First-principles data

Q: What does PBEsol ΔSCF on r2SCAN+rVV10 geometries give for a C atom (in a molecule with no bond to the surface; bonded to 3 H and C) of intact adsorbed BuPO3H2 on hydroxyl-covered (0001) face of alpha-Al₂O₃ bearing 15.3 bridged OH groups per square nanometre (adsorption density 0.73 nm⁻²) (remark: not checked against measurements)?
A: The core-level C 1s binding-energy shift (relative to C bonded to 3 H and C in gaseous BuPO3H2) is -0.85 eV.

Task: estimate the r2SCAN result for O-deficient site (V_O) with added H close to the a-SiO₂/a-InGaZnO₄ interface (in the amorphous InGaZnO₄, 3.1 Å away from interface 2) (remark: one site in one model; the passivant doesn't stay bonded at the defect; its depth differs with its charge; this method missed its lab check).
Answer: O–H interatomic distance, q = +3 1.004 angstrom, harmonic O-H stretch wavenumber, charge state +3 2951 1/cm, O-H stretch wavenumber with anharmonic correction, charge +3 2507 1/cm, harmonic O-D stretch wavenumber at charge state +3 2149 1/cm and O-D stretch frequency including anharmonicity, defect charge +3 1922 1/cm

Q: What does HISS give for the Fe–vacancy complex (FeGa–VGa) in gallium nitride (spin state with total moment 6 μB for defect charge -2 and 5 μB for defect charge -3, metastable form of the defect at charge -3) (remark: the spin is unsure; such values missed their lab check)?
A: The vertical transition energy for radiative electron capture, initial charge state -2 is 0.67 eV, the E_opt (vertical), electron photoionization to the conduction band from charge -3 is 2.12 eV, the Eem^vert (h⁺ capture, initial q = -3) is 1.94 eV and the vertical valence-band-to-defect transition energy, initial charge -2 is 3.39 eV.

Task: estimate the TASK on r2SCAN geometries result for crystalline Si₃Ge (P-4m2) with 7.5×10²⁰ cm⁻³ of V impurities at 6.25% Ge-site occupancy (ordered alloy, neutral dopants in a periodic supercell, undoped r2SCAN lattice parameters, without SOC) (remark: not checked against measurements).
Answer: change in CBM energy due to doping, with the host atom cores as reference 0.071 eV, spectral weight PKm(k) of the conduction band edge state 53 %, V contribution to the conduction band minimum 25 % and exchange splitting of the conduction band minimum (minority minus majority spin) -0.281 eV

Task: estimate the RPBE//rev-vdW-DF2 result for the reaction Rh(MeCp)(chd)* → Rh(chd)* + (MeCp)* on Rh(100) (chd: 1,3-cyclohexadiene) (remark: this method puts whole depositions too far uphill; an adsorbed state has a lower form, perhaps behind a barrier).
Answer: reaction energy with each species adsorbed separately -1.94 eV

Task: estimate the HSE06 on r2SCAN geometries result for an O atom (bonded to 2 In, 1 Ga and 1 Zn; 3.03 Å from the defect) at interstitial H (charge -1; as a hydroxyl; nearest metals Ga at 2.5 Å, Ga at 2.5 Å, Ga at 2.8 Å, In at 2.8 Å and In at 3.0 Å) in a-InGaZnO (In:Ga:Zn = 1:2:1) (remark: such values missed their lab check; a learned potential made the glass; it may ionize in a larger cell; metals trap two of the electrons, and in HSE06 such forms are almost never as stable as charge +1; includes a lasting rearrangement of the glass).
Answer: ¹⁷O quadrupole coupling C_Q (eQV_zz/h) -1.86 MHz

Q: What does HSE06-D3(BJ) on r2SCAN+rVV10 geometries give for a bilayer of SnSSe (Se-Sn-S from the bottom) on SnSSe (S-Sn-Se from the bottom) midway between AbC AcB and AbC BaC stacking (sites labeled bottom to top, uppercase for anions and lowercase for cations) (remark: not checked against measurements; sensitive to the layer spacing, which this method didn't relax)?
A: The total energy relative to the AbC AcB stacking is 26.68 meV per unit cell.

Q: What does rev-vdW-DF2 give for an ordered monolayer of the sulfonic acid C18H38O3S (R-SO3H → RSO3* + ½ H2, R = octadecyl) on pristine (111) facet of Au (packing density 4.58 molecules/nm², 1 per supercell) (remark: without the herringbone reconstruction)?
A: The number of gauche defects in the chains is 0 per cell, the average number of bonds between adsorbate and surface, Nb is 2 per molecule and the mean bonding distance between oxygen in the molecule and gold in the surface is 2.30 angstrom.